sodium gallium tungsten oxide NaGaW2O8 (P2/c) by r²SCAN+U -> net spin moment 0.00 μB/atom
Cl2Nd2O7Ta2 (C2/m) by DFT (r2SCAN) (remark: 4f moments left out) -> net spin moment 0.00 μB/atom
Ag4Ge2HgS7 (Cc) by hybrid DFT (HSE06) -> net spin moment 0.00 μB/atom
Pd4Te (Fdd2) by DFT (r2SCAN) -> net spin moment 0.00 μB/atom
In3SbSe6 (C2/m) by r²SCAN+rVV10 -> net spin moment 0.00 μB/atom
BaPd2Ga intermetallic (Pmmn) by DFT (r2SCAN) -> net spin moment 0.00 μB/atom
GeO6Se2 (P2_1/c) by DFT (r2SCAN) -> net spin moment 0.00 μB/atom
Sb4SeS2 (R-3m) by r²SCAN+D4 -> net spin moment 0.00 μB/atom
scandium telluride ScTe5 (Cmcm) by r²SCAN+rVV10 -> net spin moment 0.00 μB/atom
copper magnesium vanadium oxide Cu4Mg2V6O21 (P1) by r²SCAN+U (remark: the magnetic order is undecided) -> net spin moment 0.06 μB/atom
ordered Mg0.2Zn0.8Te (P3m1) by HSEsol -> net spin moment 0.00 μB/atom
copper zinc manganese oxide Cu2ZnMn3O8 (P4_332) by r²SCAN+U -> net spin moment 0.64 μB/atom